Computed values

We ran PBEsol on In$_{2}$AlGaP$_{4}$ in #115 (2 + 2 superlattice) and found that its hole mass (harmonic mean over directions) is 0.209 m_e.
We ran PBE on a nanosheet of molybdenum ditelluride and found that its theoretical band gap is 1.13 eV.
When GaAlP2 in R3m is calculated with GFN1-xTB (tight binding), the volume is 21.9 Å³ per atom.
When FeSeS in #10 (1 + 1 superlattice) is calculated with PET-OMat-S+D3(BJ) (machine-learned potential), the shear modulus (Hill average) is 111.7 GPa, the Young's modulus (Hill average) is 268.1 GPa, the highest zone-centre vibration of the computed cell is 405.7 cm⁻¹, the Poisson's ratio (Hill average) is 0.200, the longitudinal speed of sound in a polycrystal is 6.889 km/s and the transverse speed of sound in a polycrystal is 4.218 km/s.
When InGa$_{3}$As$_{4}$ in #25 is calculated with PW91 (remark: doubtful: the gap is so narrow that the bands may be crossed or inverted), the theoretical band gap is 0.09 eV. In experiments on In0.25Ga0.75As (alloy, F-43m), the band gap is 1.18 eV (film, strained on GaAs, optical measurement).
We ran r²SCAN+rVV10 on a nanosheet of SnBiSbTe$_{4}$ (two layers, parallel, Te over Bi) (remark: doubtful) and found that its ionization potential is 5.14 eV.
We ran r2SCAN on ScInGa2O6 in P-3m1 (1 + 1 superlattice) and found that its theoretical band gap is 2.94 eV.
When TaHfVC$_{2}$ in #160 is calculated with PBEsol, the theoretical band gap is 0.00 eV.